r2SCAN+rVV10 run on layered hexagonal GaN alloyed with Lu (33.3% of the cation sublattice), flat layers imposed, epitaxially strained to the (0001) plane of the wurtzite phase at -1% biaxial strain, single Ga32Lu16N48 SQS finished: effective coordination number of Ga = 3.1, mean bond length of Ga = 1.862 Å, effective coordination number of Lu = 4.0, mean bond length of Lu = 2.133 Å, effective coordination number of N = 2.9, mean bond length of N = 1.912 Å